1. low-density a-InGaZnO4 model with ρ = 5.24 g·cm⁻³, In atom (neighbours O at 2.05, 2.05, 2.10 and 2.10 Å; nearest metal Zn at 3.24 Å; 3.48 Å from the defect) at interstitial H (charge 0; as H on metal; nearest metals In at 2.3 Å, Ga at 3.1 Å, In at 3.1 Å, Zn at 3.2 Å and In at 3.2 Å): HSE06 on r²SCAN geometries (remark: a learned potential made the glass; this method's Ga and In couplings were 30 to 70% too small in two measured radicals; the isotropic part lacks core polarization; this form is never the stable one in HSE06) Fermi contact term for ¹¹⁵In -19.6 MHz, A_min(¹¹⁵In) (hyperfine principal value of smallest magnitude) -19.2 MHz, intermediate-magnitude principal value of the ¹¹⁵In hyperfine tensor -19.5 MHz, principal hyperfine parameter Aii of ¹¹⁵In (largest in magnitude) -20.0 MHz